First-principles data

Compound, Case, Theory, Remark, Quadrupole coupling C_Q of ⁶⁷Zn [MHz]
amorphous InZnO_x (In/Zn = 1/2), "Zn atom (bonded to 4 O at 1.97 to 2.11 Å), quenched structure 5, no defects", HSE06 on r²SCAN geometries, such values missed their lab check; a learned potential made the glass, 16.6